DFT results

(110)-oriented copper with 8.4 × 10¹⁴ bromine atoms/cm² added to its bare surface, recoil ejection of Br from the surface, outermost Br atom with 2 Br-Cu bonds to the surface, 3.423 eV recoil along the outward surface normal, 0.72 nm² cell, 0 K, single trajectory
functional: r2SCAN molecular dynamics
remark: may be off, as the trajectory didn't conserve energy well
local magnetic moment in the atomic spheres of the Br at 21.04 fs: 0.00 Bohr magnetons
local magnetic moment in the atomic spheres of the Br at 38.76 fs: 0.00 Bohr magnetons
local magnetic moment in the atomic spheres of the Br at 63.13 fs: 0.00 Bohr magnetons
local magnetic moment in the atomic spheres of the Br at 86.88 fs: 0.00 Bohr magnetons
local magnetic moment in the atomic spheres of the Br at 120.6 fs: 0.00 Bohr magnetons
local magnetic moment in the atomic spheres of the Br at 156.47 fs: 0.32 Bohr magnetons